Crystal; System; Functional; Remark; Result
a free-standing (010) film of 6 cation layers cut from monoclinic (P21/c) Hf0.5Zr0.5O2; Hf and Zr in alternate planes, bare; HSE06 on r2SCAN+rVV10 geometries; not checked against measurements; "surface energy per unit area (mean of both faces) 1.4 J m⁻²; ΔE vs. bulk monoclinic (P21/c) 374.4 meV per cation; abs(E_vac(top face) − E_vac(bottom face)) 0.02 eV"
isolated slab with 5 metal-atom layers built from bulk ferroelectric Pca21 HfO2 in the (111) orientation; polar axis c, in-plane lattice relaxed, with areas as cut, with 1 × (OH⁻ added on the positive face and H⁺ added on the negative face) per 45 Å² cell; PBEsol on r2SCAN+rVV10 geometries; not checked against measurements; "surface energy per unit area (mean of both faces, relative to the crystal and free H2O at 0 K) 0.9 J m⁻²; ΔE vs. bulk m-phase (P21/c) and free H2O at 0 K 320.7 meV per cation; polymorph energy of the bulk from which the slab was cut, measured from the monoclinic (P21/c) bulk 60.0 meV per cation; reaction energy relative to the bare film per pair of charges added to the surfaces, with uptake of H2O (negative if favorable) -2.581 eV"
a free-standing (001) film of 6 cation layers cut from monoclinic (P21/c) ZrO2; at +1.5% biaxial strain, bare; r2SCAN+rVV10; not checked against measurements; "surface energy per unit area (mean of both faces, relative to the equally strained crystal) 1.9 J m⁻²; excess energy over the strain-free bulk monoclinic polymorph (P21/c) 555.3 meV per cation; bulk energy change from the unstrained monoclinic (P21/c) phase to the parent crystal at the slab's strain 20.0 meV per cation; abs(E_vac(top face) − E_vac(bottom face)) 0.00 eV"